Simulation summary

Formula, Space group, Case, Functional, Remark, Result
InP, -, "H on the P site, charge state 0, off-center H resembling a vacancy-interstitial pair, defect density 1e20 cm⁻³", HSE06 (partly with r2SCAN force constants) + T-matrix and Boltzmann transport, the same calculation in r2SCAN missed its lab check, mean phonon-defect scattering rate (0.5 THz) 0.15 ns⁻¹; mean phonon-defect scattering rate (1 THz) 4.3 ns⁻¹; mean phonon-defect scattering rate (1.5 THz) 85 ns⁻¹; mean phonon-defect scattering rate (2 THz) 59 ns⁻¹; mean phonon-defect scattering rate (3 THz) 66 ns⁻¹
4H-SiC, P6₃mc, "In on the C site, 4H phase, 1×10²⁰ defects/cm³ on C h sites, +2 charge state, spin moment 3 μB each, excluding scattering by free carriers", HSE06 (partly with r2SCAN force constants) + T-matrix and Boltzmann transport, "the same calculation in r2SCAN missed its lab check on dopants that give free carriers; the defect's scattering is probably a little low; leaves out scattering by the defect's spin or reorientation; from a small supercell, whose images affect the defect strongly", mean phonon-defect scattering rate (2 THz) 4.4 ns⁻¹; mean phonon-defect scattering rate (3 THz) 930 ns⁻¹; mean phonon-defect scattering rate (4 THz) 41 ns⁻¹; mean phonon-defect scattering rate (6 THz) 46 ns⁻¹; mean phonon-defect scattering rate (8 THz) 150 ns⁻¹; mean phonon-defect scattering rate (12 THz) 140 ns⁻¹
AlN, -, "P on the Al site, 1×10²⁰ cm⁻³ defects in the -2 charge state, P displaced from the lattice site on relaxation, without phonon–carrier scattering", HSE06 (partly with r2SCAN force constants) + T-matrix and Boltzmann transport, the same calculation in r2SCAN missed its lab check on dopants that give free carriers; the defect's scattering is probably a little low, mean phonon-defect scattering rate (2 THz) 7.2 ns⁻¹; mean phonon-defect scattering rate (3 THz) 240 ns⁻¹; mean phonon-defect scattering rate (4 THz) 85 ns⁻¹; mean phonon-defect scattering rate (6 THz) 170 ns⁻¹; mean phonon-defect scattering rate (8 THz) 200 ns⁻¹; mean phonon-defect scattering rate (12 THz) 180 ns⁻¹
diamond-cubic Ge, Fd-3m, "Si on Ge's site, neutral, 1e20 defects/cm³", HSE06 (partly with r2SCAN force constants) + T-matrix and Boltzmann transport, the same calculation in r2SCAN missed its lab check, mean phonon-defect scattering rate (0.5 THz) 0.0041 ns⁻¹; mean phonon-defect scattering rate (1 THz) 0.069 ns⁻¹; mean phonon-defect scattering rate (1.5 THz) 0.43 ns⁻¹; mean phonon-defect scattering rate (2 THz) 3.2 ns⁻¹; mean phonon-defect scattering rate (3 THz) 25 ns⁻¹; mean phonon-defect scattering rate (4 THz) 45 ns⁻¹
BN, F-43m, "interstitial H, charge +1, no free-carrier scattering, 1e20 defects/cm³", HSE06 (partly with r2SCAN force constants) + T-matrix and Boltzmann transport, "the same calculation in r2SCAN missed its lab check on dopants that give free carriers; the defect's scattering is probably a little low; from a small supercell, whose images affect the defect strongly; rough, as an atom is too loosely held to be harmonic", mean phonon-defect scattering rate (3 THz) 0.27 ns⁻¹; mean phonon-defect scattering rate (4 THz) 1.0 ns⁻¹; mean phonon-defect scattering rate (6 THz) 12 ns⁻¹; mean phonon-defect scattering rate (8 THz) 170 ns⁻¹; mean phonon-defect scattering rate (12 THz) 97 ns⁻¹; mean phonon-defect scattering rate (16 THz) 50 ns⁻¹
c-In₂O₃, -, "Al at an interstitial site, defects of charge +3 at 1 × 10²⁰ cm⁻³, no scattering by free electrons or holes", r2SCAN + T-matrix and Boltzmann transport, this method missed its lab check on dopants that give free carriers; the defect's scattering is probably a little low, mean phonon-defect scattering rate (0.5 THz) 0.22 ns⁻¹; mean phonon-defect scattering rate (1 THz) 4.7 ns⁻¹; mean phonon-defect scattering rate (1.5 THz) 45 ns⁻¹; mean phonon-defect scattering rate (2 THz) 100 ns⁻¹; mean phonon-defect scattering rate (3 THz) 150 ns⁻¹; mean phonon-defect scattering rate (4 THz) 150 ns⁻¹
zinc-blende GeSi, F-43m, "Ni on Si's site, ordered model, neutral, 1e20 defects/cm³", r2SCAN + T-matrix and Boltzmann transport, "this method missed its lab check; rough, as its electronic state depends on the k-points; the real, disordered material conducts heat much less well", mean phonon-defect scattering rate (0.5 THz) 2.3 ns⁻¹; mean phonon-defect scattering rate (1 THz) 590 ns⁻¹; mean phonon-defect scattering rate (1.5 THz) 150 ns⁻¹; mean phonon-defect scattering rate (2 THz) 84 ns⁻¹; mean phonon-defect scattering rate (3 THz) 100 ns⁻¹; mean phonon-defect scattering rate (4 THz) 93 ns⁻¹
ZnInGaO₄, R3m, "B on the Ga site, modeled as ordered, uncharged defects at 1E20/cm³", PBEsol (partly with r2SCAN force constants) + T-matrix and Boltzmann transport, "the same calculation in r2SCAN missed its lab check; the real, disordered material conducts heat much less well", mean phonon-defect scattering rate (0.5 THz) 0.026 ns⁻¹; mean phonon-defect scattering rate (1 THz) 0.33 ns⁻¹; mean phonon-defect scattering rate (1.5 THz) 2.0 ns⁻¹; mean phonon-defect scattering rate (2 THz) 12 ns⁻¹; mean phonon-defect scattering rate (3 THz) 59 ns⁻¹; mean phonon-defect scattering rate (4 THz) 78 ns⁻¹
sapphire (Al₂O₃), -, "C on the Al site, 1×10²⁰ cm⁻³ defects in the +1 charge state, C displaced from the lattice site on relaxation, without phonon–carrier scattering", PBEsol (partly with r2SCAN force constants) + T-matrix and Boltzmann transport, the same calculation in r2SCAN missed its lab check on dopants that give free carriers; the defect's scattering is probably a little low, mean phonon-defect scattering rate (2 THz) 1.7 ns⁻¹; mean phonon-defect scattering rate (3 THz) 8.6 ns⁻¹; mean phonon-defect scattering rate (4 THz) 28 ns⁻¹; mean phonon-defect scattering rate (6 THz) 180 ns⁻¹; mean phonon-defect scattering rate (8 THz) 190 ns⁻¹; mean phonon-defect scattering rate (12 THz) 220 ns⁻¹
β-Si₃N₄, P6₃/m, "In on the Si site, defects of charge -1 at 1 × 10²⁰ cm⁻³, no scattering by free electrons or holes", r2SCAN + T-matrix and Boltzmann transport, this method missed its lab check on dopants that give free carriers; the defect's scattering is probably a little low; this method makes the pure crystal's conductivity far too high, mean phonon-defect scattering rate (2 THz) 5.2 ns⁻¹; mean phonon-defect scattering rate (3 THz) 190 ns⁻¹; mean phonon-defect scattering rate (4 THz) 490 ns⁻¹; mean phonon-defect scattering rate (6 THz) 130 ns⁻¹; mean phonon-defect scattering rate (8 THz) 170 ns⁻¹; mean phonon-defect scattering rate (12 THz) 140 ns⁻¹
diamond (C), -, "Nb on a lattice site, q = -1, S = 2/2, without phonon–carrier scattering, n_def = 1×10²⁰ cm⁻³", r2SCAN + T-matrix and Boltzmann transport, this method missed its lab check on dopants that give free carriers; leaves out scattering by the defect's spin or reorientation, mean phonon-defect scattering rate (4 THz) 17 ns⁻¹; mean phonon-defect scattering rate (6 THz) 220 ns⁻¹; mean phonon-defect scattering rate (8 THz) 43 ns⁻¹; mean phonon-defect scattering rate (12 THz) 70 ns⁻¹; mean phonon-defect scattering rate (16 THz) 160 ns⁻¹; mean phonon-defect scattering rate (24 THz) 130 ns⁻¹
α-Ga₂O₃, R3̄c, "N on the O site, defects of charge -1 at 1 × 10²⁰ cm⁻³, no scattering by free electrons or holes", PBEsol (partly with r2SCAN force constants) + T-matrix and Boltzmann transport, the same calculation in r2SCAN missed its lab check on dopants that give free carriers; the defect's scattering is probably a little low, mean phonon-defect scattering rate (1.5 THz) 0.11 ns⁻¹; mean phonon-defect scattering rate (2 THz) 0.47 ns⁻¹; mean phonon-defect scattering rate (3 THz) 6.3 ns⁻¹; mean phonon-defect scattering rate (4 THz) 29 ns⁻¹; mean phonon-defect scattering rate (6 THz) 18 ns⁻¹; mean phonon-defect scattering rate (8 THz) 56 ns⁻¹
diamond cubic Si, Fd-3m, "Ga on Si's site, charge -1, no free-carrier scattering, 1e20 defects/cm³", r2SCAN + T-matrix and Boltzmann transport, this method missed its lab check on dopants that give free carriers, mean phonon-defect scattering rate (1 THz) 0.075 ns⁻¹; mean phonon-defect scattering rate (1.5 THz) 0.50 ns⁻¹; mean phonon-defect scattering rate (2 THz) 2.5 ns⁻¹; mean phonon-defect scattering rate (3 THz) 120 ns⁻¹; mean phonon-defect scattering rate (4 THz) 100 ns⁻¹; mean phonon-defect scattering rate (6 THz) 64 ns⁻¹
GaN, -, "La on the Ga site, electrically neutral, 1x10^20 defects/cc", r2SCAN + T-matrix and Boltzmann transport, this method missed its lab check, mean phonon-defect scattering rate (1 THz) 0.41 ns⁻¹; mean phonon-defect scattering rate (1.5 THz) 3.4 ns⁻¹; mean phonon-defect scattering rate (2 THz) 32 ns⁻¹; mean phonon-defect scattering rate (3 THz) 160 ns⁻¹; mean phonon-defect scattering rate (4 THz) 60 ns⁻¹; mean phonon-defect scattering rate (6 THz) 48 ns⁻¹
MgO, Fm-3m, "C on O's site, neutral, 2 unpaired electrons, 1e20 defects/cm³", PBEsol (partly with r2SCAN force constants) + T-matrix and Boltzmann transport, the same calculation in r2SCAN missed its lab check; leaves out scattering by the defect's spin or reorientation; the change in the bonds probably reaches beyond the atoms calculated, mean phonon-defect scattering rate (2 THz) 0.55 ns⁻¹; mean phonon-defect scattering rate (3 THz) 3.0 ns⁻¹; mean phonon-defect scattering rate (4 THz) 11 ns⁻¹; mean phonon-defect scattering rate (6 THz) 56 ns⁻¹; mean phonon-defect scattering rate (8 THz) 91 ns⁻¹; mean phonon-defect scattering rate (12 THz) 120 ns⁻¹
rutile GeO₂, P4₂/mnm, "As on the Ge site, defects of charge +1 at 1 × 10²⁰ cm⁻³, no scattering by free electrons or holes", r2SCAN + T-matrix and Boltzmann transport, this method missed its lab check on dopants that give free carriers; the defect's scattering is probably a little low; the change in the bonds probably reaches beyond the atoms calculated, mean phonon-defect scattering rate (1.5 THz) 0.036 ns⁻¹; mean phonon-defect scattering rate (2 THz) 0.12 ns⁻¹; mean phonon-defect scattering rate (3 THz) 0.76 ns⁻¹; mean phonon-defect scattering rate (4 THz) 3.4 ns⁻¹; mean phonon-defect scattering rate (6 THz) 18 ns⁻¹; mean phonon-defect scattering rate (8 THz) 23 ns⁻¹
ZnO, -, "Mo on the Zn site, defects of charge +4 at 1 × 10²⁰ cm⁻³, no scattering by free electrons or holes", PBEsol (partly with r2SCAN force constants) + T-matrix and Boltzmann transport, "the same calculation in r2SCAN missed its lab check on dopants that give free carriers; the defect's scattering is probably a little low; the change in the bonds probably reaches beyond the atoms calculated; rough, as a distortion around the defect is nearly unstable", mean phonon-defect scattering rate (1.5 THz) 110 ns⁻¹; mean phonon-defect scattering rate (2 THz) 210 ns⁻¹; mean phonon-defect scattering rate (3 THz) 140 ns⁻¹; mean phonon-defect scattering rate (4 THz) 130 ns⁻¹
monoclinic HfO2, P21/c, "Sc on Hf's site, charge -1, no free-carrier scattering, 1e20 defects/cm³", HSE06 (partly with r2SCAN force constants) + T-matrix and Boltzmann transport, the same calculation in r2SCAN missed its lab check on dopants that give free carriers; the defect's scattering is probably a little low; the host's anharmonic force constants fit less well than usual, mean phonon-defect scattering rate (1.5 THz) 0.73 ns⁻¹; mean phonon-defect scattering rate (2 THz) 2.2 ns⁻¹; mean phonon-defect scattering rate (3 THz) 14 ns⁻¹; mean phonon-defect scattering rate (4 THz) 42 ns⁻¹; mean phonon-defect scattering rate (6 THz) 52 ns⁻¹; mean phonon-defect scattering rate (8 THz) 46 ns⁻¹